Calculated properties

PET-MAD-S 1.6 (machine-learned potential) run on trigonal NbSiC2 (space group P3m1, trigonal) finished: bulk modulus K = 200 GPa
PBE run on hexagonal InAlTe3 (space group P63/mmc, hexagonal), pressure: 6 GPa finished: volume per atom = 28.9 Å3/atom
PBEsol run on hafnium ditelluride, sheet, constrained to the VTe2 lattice (remark: doubtful) finished: DOS near EF (about ±0.2 eV) = 0.599 states/eV per atom
r2SCAN+rVV10 run on monoclinic Ba4FeNiO8 (space group Pc, monoclinic) finished: total magnetic moment per atom = 0.43 μB/atom
AM05 run on zinc-blende SnGe, pressure: 3 GPa finished: Fermi-level density of states = 0.026 states/eV per atom
PBE0 run on rhombohedral BiFeO3 (space group R3c), at 15 GPa finished: calculated minimum vertical band gap = 3.958 eV, maximum atom-resolved spin moment = 4.093 μ_B; vs lab value: BiFeO3 (R3c) at ambient pressure: ordered moment 3.75 μB (for Fe)
r2SCAN run on tetragonal Ge2HfTiO6 (space group I4mm, tetragonal) finished: wavenumber of the lowest-lying optical phonon at the Brillouin zone centre (negative if imaginary) = -218.2 cm-1
HSE06 run on α-germanium monotelluride (space group R3m, rhombohedral) finished: calculated minimum vertical band gap = 1.047 eV
Stillinger-Weber (force field) run on tetragonal CdZnS2 (space group I-42d, tetragonal) finished: GH = 34.01 GPa, VRH-averaged elastic modulus E = 88.10 GPa, single-crystal elastic constant C11 = 110.8 GPa, single-crystal elastic constant C12 = 54.62 GPa, single-crystal elastic constant C13 = 51.94 GPa, single-crystal elastic constant C33 = 107.5 GPa
MACE-MPA-0 (machine-learned potential) run on trigonal Fe2CoNi (space group P3m1, trigonal) finished: formation energy per atom = 0.05 eV/atom
PBE run on cubic HfRu3 (space group Pm-3m, cubic) (remark: doubtful) finished: total magnetic moment per atom = 0.00 μB/atom
PBE+U run on trigonal Mo4Mn2TlO17 (space group P-3m1, trigonal) finished: formation energy per atom = -1.78 eV/atom
rev-vdW-DF2 run on CdPbAsCl (space group P3m1), on the lattice of CdPbPCl finished: mean distance to the closest neighbouring atom = 2.846 angstrom, average nearest-neighbor distance at the 3-coordinate As site = 2.478 angstrom
PBEsol run on Cu2O (space group Pn-3m), +0.75% biaxial strain in the (001) plane finished: ΔE vs. the undeformed cell = 0.174 meV atom⁻¹, mean in-plane stress σ∥ (positive = tensile) = 0.317 GPa
PET-MAD-S 1.6 (machine-learned potential) run on CuAu-I ordered InGaAs2, -1.5% strain applied along the [110] axis finished: volume per atom = 25.4 Å3/atom
SevenNet-l3i5 (machine-learned potential) run on orthorhombic TaNbP2 (space group Imm2, orthorhombic), under biaxial strain of +0.8% in the (001) plane finished: wavenumber of the lowest-lying optical phonon at the Brillouin zone centre (negative if imaginary) = 127.9 cm-1
PBE+D3(BJ) run on trigonal In2Ga2Se3Te (space group P3m1, trigonal) finished: lattice parameter a = 3.968 angstrom, unit cell dimension c = 16.46 angstrom, crystallographic density Dx = 5.429 g cm⁻³, mean distance to the closest neighbouring atom = 2.603 angstrom, shortest center-to-vertex distance in the Ga coordination polyhedron = 2.540 angstrom, maximum first-shell bond length around gallium = 2.620 angstrom
LDA run on cubic tungsten trisulphide (space group Pm-3m, cubic), pressure: 3 GPa finished: DOS near EF (about ±0.4 eV) = 0.590 states/eV per atom
PBE+D4 run on cubic Cs2LiSbI6 (space group Fm-3m, cubic), ε_biax = +1.5% in the (001) plane, all other strains zero finished: me* = 0.33 m_e
PBEsol run on tetragonal HfCo2Si (space group P4/mmm, tetragonal), -1% strain applied along the [110] axis finished: DOS near EF (about ±0.2 eV) = 0.682 states/eV per atom, ΔE vs. the undeformed cell = 0.777 meV atom⁻¹, uniaxial stress (tension positive) = -2.014 GPa
PBE+D3(BJ) run on hexagonal Ga4N3P (space group P-6m2, hexagonal) finished: calculated energy band gap = 0.18 eV
vdW-DF-C09 run on rock-salt SnAs (space group Fm-3m) finished: calculated energy band gap = 0.00 eV
LDA run on trigonal Ge2ScGaTe5 (space group P3m1, trigonal) finished: formation energy per atom = -0.42 eV/atom
r2SCAN run on cubic tetrairon nitride (space group Pm-3m, cubic) finished: total magnetic moment per atom = 2.17 μB/atom; vs lab value: saturation moment per atom 1.76 μB (γ', low temperature)